First-principles data

crystal  space group  case  functional  shear modulus μ [GPa]  E [GPa]  experiment
Pd2TiIn  Fm-3m  -  DFT (PBE)  27  75  -
MgScAlO₄  R3m  -  DFT (r2SCAN)  81  211  -
ZrNbMoB₇  R3̄m  -  DFT (PBE)  199  480  -
lithium titanosilicate  P1  -  DFT (r2SCAN)  75  177  -
YAl3C3  P63/mmc  -  DFT (r2SCAN)  146  340  -
Os4Pt  P63/mmc  -  DFT (r2SCAN)  194  499  -
rhenium(VI) oxide  P6₃22  -  DFT (PBE)  113  279  ReO3 (cubic, Pm-3m): shear modulus 110.4 GPa (300 K, Hill average from single-crystal elastic constants, ultrasonic pulse)
CeB₂  P6/mmm  -  DFT (PBE)  133.9  310  -
W4B2C3  R-3m  -  DFT (r2SCAN)  275.4  666  -
YTa₂N₂  R3̄m  -  DFT (r2SCAN)  130.5  333  -
NaI·H₂O  Pmma  -  r²SCAN+rVV10  8  21  -
ZrBe₂H₂  P3̄m1  -  DFT (PBE)  117  271  -
CsGdSnS₄  P2₁  -  r²SCAN+rVV10  13  34  -
EuYbGa₄  P6̄m2  -  DFT (r2SCAN)  45  107  -
lithium metaborate  P2₁  -  r²SCAN+rVV10  38  96  -
HfCo3B  Pm-3m  -  DFT (r2SCAN)  108  276  -
Tl2SeO4  C2  -  r²SCAN+rVV10  12  31  -
RhPt₃Zn₄  Im3̄m  -  DFT (PBE)  59.4  160  -
PbPtSe  Pca2₁  -  r²SCAN+rVV10  50  131  -
Ta₂VFe₃Sb₃  Imm2  -  r²SCAN+rVV10  90  233  -
KTaV₂O₈  R3̄  no spin  DFT (r2SCAN)  22  46  -
W₂CoB₂  P4/mbm  -  DFT (r2SCAN)  171.3  442  -
Rh₂Sb  Pnma  -  DFT (r2SCAN)  54  148  -
Ta3VC4  Pm-3m  no spin  DFT (r2SCAN)  229  558  -
GdTiVB₆  Pmma  -  DFT (PBE)  211  479  -
NaB2F7  P21  -  DFT (r2SCAN)  5.3  13  -
Sm₂MnRu₂RhSi₄  C222  -  DFT (r2SCAN)  93  230  -
Sc₂Ni₃CuSi₄  P4̄m2  -  DFT (r2SCAN)  67.3  176  -
ScZnSi  I4̄m2  no spin  DFT (r2SCAN)  53  134  -
TaMoBe4  P-3m1  -  DFT (r2SCAN)  148  351  -
LuThBi  P4/nmm  -  r²SCAN+rVV10  31.2  82.4  -
HfRu9  Pmma  -  DFT (r2SCAN)  138  358  -